MACE-MPA-0 (machine-learned potential) run on CuCo₂BiO₄ in C2/m finished: lowest optical phonon at the zone centre (negative if imaginary) = -35.32 cm⁻¹
PET-OMAD-S (machine-learned potential) run on cubic potassium hexachlorotellurate(IV) finished: lowest optical phonon at the zone centre (negative if imaginary) = -44.01 cm⁻¹
MACE-MPA-0 (machine-learned potential) run on VMnFe₄ in P-6m2 finished: lowest optical phonon at the zone centre (negative if imaginary) = 39.46 cm⁻¹
PBE run on PtCoAl2 in P4/mmm finished: lowest optical phonon at the zone centre (negative if imaginary) = 118.3 cm⁻¹
Tersoff (force field) run on ordered Si₀.₅Ge₀.₅ in R-3m, -1% equibiaxial strain in (0001) finished: lowest optical phonon at the zone centre (negative if imaginary) = 127.8 cm⁻¹
PBE+D3(BJ) run on Li₂ClF in P4/mmm, -1.5% [100] uniaxial strain (remark: doubtful) finished: lowest optical phonon at the zone centre (negative if imaginary) = -214.5 cm⁻¹
PBE run on ZrCd3 in Pm-3m finished: lowest optical phonon at the zone centre (negative if imaginary) = 90.16 cm⁻¹
PET-OMAD-S (machine-learned potential) run on GeSi7 in Pmm2, +3% shear strain between [100] and [010] finished: lowest optical phonon at the zone centre (negative if imaginary) = 99.67 cm⁻¹
PBEsol run on In₂GaAlO₆ in P-6m2, uniaxial strain ∥ [0001]: +2.25%, transverse dimensions constant finished: lowest optical phonon at the zone centre (negative if imaginary) = 84.19 cm⁻¹, mean electronic relative permittivity = 4.314, long-wavelength refractive index (mean over directions) = 2.077
PET-OMat-S (machine-learned potential) run on CrW₂CN₂ in Amm2 finished: lowest optical phonon at the zone centre (negative if imaginary) = 106.0 cm⁻¹
PBE run on GaInPSb in R3m finished: lowest optical phonon at the zone centre (negative if imaginary) = 49.68 cm⁻¹
MACE-MPA-0 (machine-learned potential) run on Sr2ZrTiO6 in Amm2 finished: lowest optical phonon at the zone centre (negative if imaginary) = 62.37 cm⁻¹
LDA run on α-tungsten monocarbide finished: lowest optical phonon at the zone centre (negative if imaginary) = 600.1 cm⁻¹
PET-OMat-S (machine-learned potential) run on W₅Te₈ in P-3m1 finished: lowest optical phonon at the zone centre (negative if imaginary) = -158.8 cm⁻¹
PET-OMat-S (machine-learned potential) run on NbW₃CN₃ in P3m1 finished: lowest optical phonon at the zone centre (negative if imaginary) = 70.97 cm⁻¹
vdW-DF-cx run on ordered KCl₀.₅Br₀.₅ in R-3m finished: lowest optical phonon at the zone centre (negative if imaginary) = 87.77 cm⁻¹